First-principles data

We ran LAK ΔSCF on r²SCAN geometries on a metal with a share of the trapped electrons at an O vacancy holding one H (charge -1; with two electrons trapped on metals) in amorphous gallium zinc oxide with an atomic Ga:Zn ratio of 5:1 (remark: not checked against measurements; a learned potential made the glass; without the cell's charged background, about 0.2 eV higher per unit of positive charge; some sites include a lasting rearrangement of the glass) and found that its mean Ga 2p core-level binding-energy shift over 52 Ga sites (relative to the Ga mean in the defect-free film) is -0.60 eV, its lowest shift in Ga 2p core-electron binding energy (ΔCEBE) among 52 gallium sites, measured from the gallium mean in the defect-free film is -1.19 eV, its Eb(Ga 2p, highest of 52 Ga sites) − Eb(Ga 2p, defect-free film mean) is -0.20 eV, its site-averaged Ga 2p CLS in 3-fold oxygen coordination (38 sites, site BE minus mean Ga BE in the defect-free film) is -0.60 eV, its mean Ga 2p binding-energy shift of the 7 sites coordinated by 3 O and 1 H, referenced to the mean for Ga in the defect-free film is -0.52 eV and its site-averaged Ga 2p CLS in 4-fold oxygen coordination (5 sites, site BE minus mean Ga BE in the defect-free film) is -0.62 eV.

We ran LAK ΔSCF on r²SCAN geometries on a Ga atom (with a share of the trapped electrons; neighbours O at 1.83, 1.83 and 2.00 Å; nearest metal Ga at 2.42 Å; 1.48 Å from the defect) at an O vacancy with one H 3.6 Å away (charge -1; as H on metal; the missing O was bonded to 2 Ga and 1 Zn; the metals nearest to the vacant site are Ga at 1.5 Å, Ga at 1.6 Å, Zn at 2.1 Å, Ga at 3.2 Å and Ga at 3.2 Å) in amorphous Ga-Zn oxide (Ga:Zn = 2:1) (remark: not checked against measurements; a learned potential made the glass; metals trap two of the electrons; includes a lasting rearrangement of the glass; without the cell's charged background, about 0.2 eV higher per unit of positive charge) and found that its ΔEB(Ga 2p) with respect to the pristine-film Ga average is -0.86 eV.

We ran HSE06 ΔSCF on r²SCAN geometries on Ga on Hf's site next to La on Zr's site in HfZrO4 (space group Pc) (polar orthorhombic phase, Hf and Zr in alternate (001) planes, charge -2, atom: Ga with 6 O at 1.88 to 2.44 Å, part of the defect) (remark: such values missed their lab check, which had only other elements) and found that its Ga 2p XPS chemical shift vs. Ga on the Hf site (q = -1) is -0.24 eV.

We ran HSE06 ΔSCF on r²SCAN geometries on a metal with a share of the trapped electrons at interstitial H (charge -1; with two electrons trapped on metals) in amorphous oxide with a metal composition of In:Ga:Zn = 1:3:6 (remark: not checked against measurements; a learned potential made the glass; without the cell's charged background, about 0.2 eV higher per unit of positive charge; some sites may ionize in a larger cell; some sites include a lasting rearrangement of the glass; most sites are probably less stable than at charge +1) and found that its mean Ga 2p core-level binding-energy shift over 11 Ga sites (relative to the Ga mean in the defect-free film) is -0.57 eV, its lowest shift in Ga 2p core-electron binding energy (ΔCEBE) among 11 gallium sites, measured from the gallium mean in the defect-free film is -0.98 eV and its Eb(Ga 2p, highest of 11 Ga sites) − Eb(Ga 2p, defect-free film mean) is -0.33 eV.

When a Ga atom (bonded to 1 O at 1.91 Å and 3 N at 1.93 to 1.97 Å; 3.5 Å from the defect's centre; 0.9 Å into the Al0.25Ga0.75N from the interface at the Ga face (0001) of Al0.25Ga0.75N) at interstitial H (charge +1; 0.7 Å into the amorphous Al2O3 from the interface at the Ga face (0001) of Al0.25Ga0.75N) in a stack of Al2O3/Al0.25Ga0.75N(0001) is calculated with PBEsol ΔSCF on HSE06 geometries (remark: atoms' shifts narrowly missed their lab check; one small model of the interface; the glass has partly ordered; a bond of the stack has broken), the Ga 2p core-level shift relative to the same atom in the defect-free structure is 0.37 eV, the contribution of initial-state effects to the gallium 2p XPS shift compared with the same atom without the defect is 0.37 eV and the core-hole screening contribution to the Ga 2p shift with respect to the same atom in the absence of the defect is 0.00 eV.

When a Ga atom (bonded to 2 O at 1.78 to 1.95 Å and 2 N at 1.92 to 1.93 Å; 2.0 Å from the defect's centre; 0.7 Å into the GaN from the interface at the Ga face (0001) of GaN) at an N vacancy (charge -1; 1.3 Å into the GaN from the interface at the Ga face (0001) of GaN) in a stack of SiO2 on polar-face GaN is calculated with PBEsol ΔSCF on HSE06 geometries (remark: atoms' shifts narrowly missed their lab check; one small model of the interface; atoms move off their sites), the Ga 2p core-level shift relative to the mean binding energy inside defect-free GaN is -0.43 eV, the Ga 2p initial-state shift with respect to the average binding energy in the interior of the GaN without the defect is -0.81 eV and the final-state contribution to the Ga 2p binding-energy shift relative to the mean line inside defect-free GaN is 0.38 eV.

When a Ga atom (with a share of the trapped electrons; neighbours O at 1.88, 1.90 and 1.91 Å; nearest metal Ga at 2.55 Å; 1.47 Å from the defect) at an O vacancy (charge 0; the missing O was bonded to 2 Ga and 1 Zn; nearest metals Ga at 1.5 Å, Ga at 1.5 Å, Zn at 2.1 Å, Zn at 3.0 Å and Zn at 3.4 Å) in amorphous gallium zinc oxide with an atomic Ga:Zn ratio of 1:5 is calculated with LAK ΔSCF on r²SCAN geometries (remark: not checked against measurements; a learned potential made the glass), the ΔEB(Ga 2p) with respect to the pristine-film Ga average is 0.00 eV.

We ran HSE06 ΔSCF on a Ga atom (bonded to 3 N at 1.88 Å; 2.0 Å from the defect's centre; 6.0 Å into the GaN from the interface at the N face (000-1) of GaN) at interstitial H (charge +1; 5.0 Å into the GaN from the interface at the Ga face (0001) of GaN) in a stack of pseudomorphic Al0.25Ga0.75N layer on a GaN(0001) substrate (remark: atoms' shifts narrowly missed their lab check; one small model of the interface; the alloy is an ordered stand-in) and found that its Ga 2p core-level shift relative to the same atom in the defect-free structure is 1.15 eV.